Calculated properties

r2SCAN ΔSCF on r2SCAN+rVV10 geometries gives a surface Al atom (bonded to 3 N and F; 1.8 Å below the adsorbate-free surface's top heavy atom) beside intact adsorbed H2O on AlN(0001), with three F for every four top Al atoms (coverage 1.00 per nm²) (remark: its lab check passed, but had no case like this; the slab has an unscreened polarization field; the slab's own field lowers the top's lines by roughly 0.55 eV against the substrate's; a bond of the surface opens) a ΔBE(Al 2p3/2) vs. the substrate peak of 1.00 eV and a ΔBE_initial(Al 2p3/2) vs. substrate peak of 0.72 eV. HSE06 ΔSCF on r2SCAN+rVV10 geometries predicts that an Al atom (in C2H6Al; bonded to 2 C, and to 2 O of the surface) of the adsorbed product of the step O-H* + AlMe3 → O-AlMe2* + CH4 on am-Al2O3 with a surface OH concentration of 7.2 per nm² (surface coverage 0.90 nm⁻²) (remark: its lab check passed, but had no case like this; one small patch, and a learned potential made the glass; the surface is metastable, as it has a lower form; the product may have lower forms) has a ΔBE(Al 2p3/2) vs. the substrate peak of -0.60 eV.